Relaxed structures from a DFT study of atomic F adsorbed on Ir(111) precovered with 3.9 N per nm²

They can include metastable forms and reference structures, such as a clean host or a free molecule. Learned potentials proposed many of the starting structures, and made any amorphous part.

A slab (FIr96N4), relaxed in rev-vdW-DF2 with the first 64 atoms held:
101
Lattice="10.9144 0 0 -5.4572 9.4522 0 0 0 27.5" pbc="T T F"
Ir 1.364 0.788 6
Ir 4.093 0.788 6
Ir 6.822 0.788 6
Ir 9.55 0.788 6
Ir 0 3.151 6
Ir 2.729 3.151 6
Ir 5.457 3.151 6
Ir 8.186 3.151 6
Ir -1.364 5.514 6
Ir 1.364 5.514 6
Ir 4.093 5.514 6
Ir 6.822 5.514 6
Ir -2.729 7.877 6
Ir 0 7.877 6
Ir 2.729 7.877 6
Ir 5.457 7.877 6
Ir 0 0 8.228
Ir 2.729 0 8.228
Ir 5.457 0 8.228
Ir 8.186 0 8.228
Ir -1.364 2.363 8.228
Ir 1.364 2.363 8.228
Ir 4.093 2.363 8.228
Ir 6.822 2.363 8.228
Ir -2.729 4.726 8.228
Ir 0 4.726 8.228
Ir 2.729 4.726 8.228
Ir 5.457 4.726 8.228
Ir -4.093 7.089 8.228
Ir -1.364 7.089 8.228
Ir 1.364 7.089 8.228
Ir 4.093 7.089 8.228
Ir 0 1.575 10.456
Ir 2.729 1.575 10.456
Ir 5.457 1.575 10.456
Ir 8.186 1.575 10.456
Ir -1.364 3.938 10.456
Ir 1.364 3.938 10.456
Ir 4.093 3.938 10.456
Ir 6.822 3.938 10.456
Ir -2.729 6.301 10.456
Ir 0 6.301 10.456
Ir 2.729 6.301 10.456
Ir 5.457 6.301 10.456
Ir -4.093 8.665 10.456
Ir -1.364 8.665 10.456
Ir 1.364 8.665 10.456
Ir 4.093 8.665 10.456
Ir 1.364 0.788 12.684
Ir 4.093 0.788 12.684
Ir 6.822 0.788 12.684
Ir 9.55 0.788 12.684
Ir 0 3.151 12.684
Ir 2.729 3.151 12.684
Ir 5.457 3.151 12.684
Ir 8.186 3.151 12.684
Ir -1.364 5.514 12.684
Ir 1.364 5.514 12.684
Ir 4.093 5.514 12.684
Ir 6.822 5.514 12.684
Ir -2.729 7.877 12.684
Ir 0 7.877 12.684
Ir 2.729 7.877 12.684
Ir 5.457 7.877 12.684
Ir 2.738 0.002 14.901
Ir 8.194 0.001 14.899
Ir -1.36 2.37 14.931
Ir 1.366 2.362 14.858
Ir 4.096 2.354 14.901
Ir 6.825 2.363 14.859
Ir -2.71 4.716 14.938
Ir -0.004 4.72 14.931
Ir 2.735 4.723 14.905
Ir 5.466 4.727 14.899
Ir -1.363 7.087 14.859
Ir 1.367 7.082 14.899
Ir 4.096 7.088 14.856
Ir 6.825 7.081 14.899
Ir -5.452 9.448 14.905
Ir 0.005 9.45 14.912
Ir -0.019 1.528 17.144
Ir 8.231 1.527 17.147
Ir -1.352 3.931 17.128
Ir 4.105 3.931 17.055
Ir 1.396 3.979 17.144
Ir 6.814 3.982 17.146
Ir -2.771 6.287 17.146
Ir 0.065 6.287 17.147
Ir -4.08 8.658 17.055
Ir 1.376 8.658 17.058
Ir 2.784 1.544 17.165
Ir 5.428 1.544 17.158
Ir 2.702 6.272 17.158
Ir 5.507 6.273 17.166
Ir -1.351 8.706 17.158
Ir 4.105 8.703 17.158
N 1.366 2.363 18.249
N 6.844 2.363 18.246
N -1.352 7.07 18.246
N 4.102 7.085 18.267
F -1.353 3.932 19.076

A slab (FIr96N4), relaxed in rev-vdW-DF2 with the first 64 atoms held:
101
Lattice="10.9144 0 0 -5.4572 9.4522 0 0 0 27.5" pbc="T T F"
Ir 1.364 0.788 6
Ir 4.093 0.788 6
Ir 6.822 0.788 6
Ir 9.55 0.788 6
Ir 0 3.151 6
Ir 2.729 3.151 6
Ir 5.457 3.151 6
Ir 8.186 3.151 6
Ir -1.364 5.514 6
Ir 1.364 5.514 6
Ir 4.093 5.514 6
Ir 6.822 5.514 6
Ir -2.729 7.877 6
Ir 0 7.877 6
Ir 2.729 7.877 6
Ir 5.457 7.877 6
Ir 0 0 8.228
Ir 2.729 0 8.228
Ir 5.457 0 8.228
Ir 8.186 0 8.228
Ir -1.364 2.363 8.228
Ir 1.364 2.363 8.228
Ir 4.093 2.363 8.228
Ir 6.822 2.363 8.228
Ir -2.729 4.726 8.228
Ir 0 4.726 8.228
Ir 2.729 4.726 8.228
Ir 5.457 4.726 8.228
Ir -4.093 7.089 8.228
Ir -1.364 7.089 8.228
Ir 1.364 7.089 8.228
Ir 4.093 7.089 8.228
Ir 0 1.575 10.456
Ir 2.729 1.575 10.456
Ir 5.457 1.575 10.456
Ir 8.186 1.575 10.456
Ir -1.364 3.938 10.456
Ir 1.364 3.938 10.456
Ir 4.093 3.938 10.456
Ir 6.822 3.938 10.456
Ir -2.729 6.301 10.456
Ir 0 6.301 10.456
Ir 2.729 6.301 10.456
Ir 5.457 6.301 10.456
Ir -4.093 8.665 10.456
Ir -1.364 8.665 10.456
Ir 1.364 8.665 10.456
Ir 4.093 8.665 10.456
Ir 1.364 0.788 12.684
Ir 4.093 0.788 12.684
Ir 6.822 0.788 12.684
Ir 9.55 0.788 12.684
Ir 0 3.151 12.684
Ir 2.729 3.151 12.684
Ir 5.457 3.151 12.684
Ir 8.186 3.151 12.684
Ir -1.364 5.514 12.684
Ir 1.364 5.514 12.684
Ir 4.093 5.514 12.684
Ir 6.822 5.514 12.684
Ir -2.729 7.877 12.684
Ir 0 7.877 12.684
Ir 2.729 7.877 12.684
Ir 5.457 7.877 12.684
Ir 8.189 0.001 14.847
Ir 4.093 2.362 14.842
Ir 0.001 4.723 14.847
Ir -4.093 7.089 14.843
Ir 0.003 0.001 14.925
Ir 5.466 0.005 14.895
Ir -1.339 2.349 14.945
Ir 1.365 2.36 14.926
Ir 6.821 2.354 14.893
Ir -2.721 4.731 14.893
Ir 2.727 4.713 14.893
Ir 5.468 4.72 14.925
Ir -1.364 7.078 14.895
Ir 1.376 7.082 14.929
Ir 4.104 7.097 14.893
Ir -2.715 9.444 14.925
Ir 0.047 1.548 17.144
Ir 5.468 1.571 17.131
Ir 1.384 3.949 17.123
Ir 6.869 3.911 17.071
Ir -2.719 6.294 17.131
Ir 2.784 6.269 17.073
Ir -1.313 8.635 17.072
Ir 4.094 8.643 17.123
Ir 2.702 1.548 17.154
Ir 8.165 1.629 17.151
Ir -1.421 3.929 17.151
Ir 4.091 3.986 17.166
Ir 5.415 6.28 17.166
Ir -0.002 6.353 17.163
Ir 1.319 8.64 17.163
Ir -4.083 8.701 17.154
N 8.194 0.007 18.243
N -0.002 4.715 18.243
N 4.095 2.36 18.261
N -4.089 7.089 18.261
F -0.039 1.6 19.098
